First-principles data

Calculations on the initial uptake of (cyclopentadienyl)tris(dimethylamido)hafnium after the inhibitor butyl(dimethylamino)dimethylsilane (100 Pa; a layer with a one-molecule gap in each cell wherever it stays) on bare W(110) versus amorphous SiO2 with 4.1 OH per nm² (precursor at 10 Pa) with transition-state theory on optB88-vdW//r2SCAN+rVV10 (no better than guessing on published processes) (remark: r2SCAN+rVV10 missed its lab check on sticking probabilities; first steps on ideal surfaces, not a film's selectivity; one patch of a glass that a learned potential made; the slab has a lower form; this approach missed its lab check on selectivity; uptake on SiO2 may be too high; uptake on W(110) is rough) yield an orders of magnitude by which uptake on W(110) is faster than on SiO₂ at 150 °C of -0.5, an orders of magnitude by which uptake on W(110) is faster than on SiO₂ at 250 °C of -2.3 and an orders of magnitude by which uptake on W(110) is faster than on SiO₂ at 350 °C of -3.7.